Calculated properties

Within DFT (LDA), ordered In₀.₈Al₀.₂As [R3m] (with the lattice vectors of In₄AlP₅) is found to have a theoretical smallest direct gap of 0.598 eV.
Within DFT (LDA), BaPbSn2O6 [Pmm2] is found to have a theoretical smallest direct gap of 1.955 eV.
magnesium orthosilicate (Mg₂SiO₄) [Pbam] (at a pressure of 7.5 GPa) was studied in HSE06@PBE, where its theoretical smallest direct gap equals 6.934 eV. Measurements on Mg2SiO4 (forsterite, Pnma) at ambient pressure find a band gap of 8.8 eV.
Within DFT-HSE06, ScGe₂SbTe₅ [P3m1] ((0001) biaxial strain, ε = +1.2%) is found to have a theoretical smallest direct gap of 0.651 eV.
Within DFT-HSE06, ordered CuAlS₀.₅Se₁.₅ [C2] (with the lattice vectors of Cu₂Ga₂SSe₃) is found to have a theoretical smallest direct gap of 2.192 eV.
LiC [Immm] (under biaxial strain of -2.25% in the (100) plane, other dimensions fixed) was studied in PBE0@PBE, where its theoretical smallest direct gap equals 5.422 eV.
Within r2SCAN+rVV10, SnSi₁₁ [C2] (with the lattice vectors of GeSi₁₁) is found to have a theoretical smallest direct gap of 0.713 eV.
Within SCAN, ordered Sc₀.₅Ga₀.₅N [P3m1] is found to have a theoretical smallest direct gap of 2.734 eV.